First-principles data

With r²SCAN, we obtain for Li$_{2}$NiSn in F$\bar{4}$3m, no. 216 a volume of 14.4 Å³ per atom.
Calculations on GeIn$_{2}$PdS$_{4}$ in P1, no. 1 with r²SCAN yield a volume of 21.9 Å³ per atom.